DFT results

## L21 InMnAu₂, fixed MgMnAu₂ cell
LDA results
magnetic moment: 0.9 μB/atom

## BaCaRuBO6 (F-43m)
HSE results
remark: not the ground state
magnetic moment: 0.3 μB/atom

## Sr₂Ag₂SeTeF₂ (#35)
SevenNet-0 (machine-learned potential) results
bulk modulus: 47 GPa

## GaAl4Sb5 (I-4m2)
MACE-MPA-0 (machine-learned potential) results
remark: without LO-TO splitting
highest zone-center phonon: 290 cm-1

## Ca₂ScNbO₆ (#225)
SevenNet-l3i5 (machine-learned potential) results
volume: 13 Å³/atom

## Ti₂Au₄Cd₃ (#164)
SOGGA results
volume: 17 Å³/atom

## AgCd2GaO4 (Aem2)
LDA results
remark: doubtful: it includes the strain energy of another functional's geometry
energy relative to the I-42m order: 24.52 meV/atom

## C23H25NO4 (P-1)
HISS results
calculated band gap: 2.8 eV

## V₃AlN (#63)
BEEF-vdW results
density of states within about 0.2 eV of the Fermi level: 0.877 states/eV per atom

## MnCr₆Al₆ (#71)
PET-OMat-S (machine-learned potential) results
bulk modulus: 132 GPa

## Sr2HgSn (P4/mmm), P4/mmm order with 33% unlike pairs
PET-OMAD-S (machine-learned potential) results
energy relative to the Fm-3m order: 58.93 meV/atom

## HBr (hydrogen bromide) (#225)
r2SCAN+D3(BJ) results
density: 4.741 g/cm³
mean distance to the nearest neighbour: 2.420 Å
lattice constant a: 4.840 Å
shortest distance from H to another atom: 2.420 Å
expt.: HBr (cubic, Fm-3m): density 2.78 g/cm³ (100 K)